DFT results

- amorphous InGaZnO4, O atom (neighbours In at 2.02 Å (which has 4 O), In at 2.10 Å (6 O), In at 2.24 Å (4 O); 3.09 Å from the defect) at an O vacancy holding one H (charge 0; as H on metal; the missing O was bonded to 1 In, 1 Ga and 1 Zn; nearest metals Ga at 1.6 Å, In at 1.8 Å, Ga at 2.6 Å, Ga at 3.5 Å and Ga at 3.6 Å): HSE06 on r2SCAN geometries (remark: a learned potential made the glass; the structure isn't a minimum in HSE06; this form is never the stable one in HSE06) net s spin on the atom (in its PAW sphere) 0.007 electrons, net p spin on the atom (in its PAW sphere) 0.055 electrons